We ran MACE-MPA-0 (machine-learned potential) on CaLaIrPt (No. 38) and found that its energy of formation is -0.76 eV per atom.

We ran SevenNet-l3i5 (machine-learned potential) on SrMg2PbTe4 (P2/m) and found that its bulk modulus is 38 GPa.

We ran LAK on MgLaNi2Sn2 (P-3m1) and found that its density of states within about 0.2 eV of the Fermi level is 0.590 states/eV per atom.

We ran PBEsol on Sn5S4Se (No. 87) and found that its elastic constant C44 is 17.26 GPa, its Poisson's ratio (Hill average) is 0.277, its longitudinal speed of sound in a polycrystal is 4.304 km/s, its transverse speed of sound in a polycrystal is 2.393 km/s and its elastic Debye temperature is 274.0 K.

We ran AM05 on LiNi3C (No. 221) and found that its density of states within about 0.2 eV of the Fermi level is 1.032 states/eV per atom and its largest spin moment on one atom is 0.000 μB.

We ran PET-OMat-S (machine-learned potential) on Ti2CoAl4 (No. 8) and found that its energy of formation is -0.31 eV per atom.

When Mo4ReS6Te4 (R3m) is calculated with r2SCAN+D3(BJ), the density of states within about 0.4 eV of the Fermi level is 0.271 states/eV per atom.

We ran SevenNet-l3i5 (machine-learned potential) on K2TiBr4I2 (No. 12) (under 6 GPa pressure) and found that its volume is 28.0 Å³ per atom.

We ran PBEsol+DMFT on FeTlO3 (No. 148) and found that its computed band gap is 0.00 eV.

When Sr2Pt3AuSn4 (No. 115) is calculated with r2SCAN, the computed band gap is 0.00 eV.

When Hf2Ni3CuGa2 (No. 156) (uniaxially strained by +1.5% along [0001]) is calculated with r2SCAN, the lattice constant a is 4.056 Å, the lattice constant c is 8.076 Å, the density is 10.62 g/cm³, the mean distance to the nearest neighbour is 2.491 Å, the shortest distance from Ni to its first shell of neighbours is 2.402 Å and the longest distance from Ni to its first shell of neighbours is 2.756 Å.

When ZrHfSnSe6 (No. 156) is calculated with r2SCAN+rVV10, the volume is 25.8 Å³ per atom.